Compound  Case  Method  Remark  Result
amorphous SiO2  interstitial Cl, mean over sites  HSE06 hybrid DFT  this method missed its lab check; a learned potential made the glass; HSE06 spreads holes too much in silica  vertical transition level (+1 → 0) relative to the valence band maximum 5.63 eV; vertical charge transition level below the CBM, charge +1 to 0 1.86 eV; vertical transition level (0 → -1) relative to the valence band maximum 4.93 eV; vertical charge transition level below the CBM, charge 0 to -1 2.56 eV; vertical transition level (-1 → 0) relative to the valence band maximum 1.53 eV; vertical charge transition level below the CBM, charge -1 to 0 5.96 eV
amorphous LaZrON (19.6 at.% La, 19.6 at.% Zr, 45.7 at.% O and 15.2 at.% N)  -  r²SCAN+rVV10  a learned potential made the glass; this method failed its lab check; its conductivities tend to be low  Allen–Feldman thermal conductivity κAF at T = 100 K 0.421 W/mK; Allen–Feldman thermal conductivity κAF at T = 150 K 0.565 W/mK; Allen–Feldman thermal conductivity κAF at T = 200 K 0.664 W/mK; Allen–Feldman thermal conductivity κAF at T = 250 K 0.730 W/mK; Allen–Feldman thermal conductivity κAF at T = 400 K 0.829 W/mK; Allen–Feldman thermal conductivity κAF at T = 500 K 0.858 W/mK